Simulation summary

- GaAlAs2 (P-4m2) with Mg on 6.25% of the Al sites (6.8×10²⁰ cm⁻³), ordered alloy, periodic array of neutral dopants, at the undoped r2SCAN lattice, no spin-orbit coupling: HSE06 on r2SCAN geometries (remark: not checked against measurements) Ec(Γ) − E_CBM in the undoped host 0.051 eV, Gamma-valley energy shift with respect to the CB edge due to doping -0.001 eV, Ec(0.94 of Γ→M) − E_CBM in the undoped host 0.254 eV, doping-induced change in the energy of the conduction valley at 0.94 of the way along Γ→M relative to the CBM 0.017 eV
- sulfur-doped germanium (Fd-3m) with a substitutional dopant concentration of 3.4×10²⁰ cm⁻³ (0.781 at.%), regularly spaced neutral dopants, constrained to the pristine r2SCAN cell, no SO coupling, CBM assigned to the L point: TASK on r2SCAN geometries (remark: not checked against measurements; its carriers are neither clearly free nor bound) Ec(Γ) − E_CBM in the undoped host -0.077 eV, Gamma-valley energy shift with respect to the CB edge due to doping -0.018 eV, CBM-referenced energy of the pristine host's conduction valley at 0.81 of the Γ→X path 0.439 eV, dopant-induced change in the offset from the band edge of the conduction valley at 0.81 of the Γ–X line 0.112 eV
- GaAlAs₂ (P-4m2) with a substitutional C concentration of 3.4×10²⁰/cm³ (3.12% of Al lattice sites), neutral dopants arranged periodically in an ordered alloy, fixed undoped r2SCAN cell, without spin-orbit interaction: TASK on r2SCAN geometries (remark: not checked against measurements) Ec(Γ) − E_CBM in the undoped host 0.161 eV, Gamma-valley energy shift with respect to the CB edge due to doping 0.094 eV, Ec(0.94 of Γ→M) − E_CBM in the undoped host 0.354 eV, doping-induced change in the energy of the conduction valley at 0.94 of the way along Γ→M relative to the CBM 0.019 eV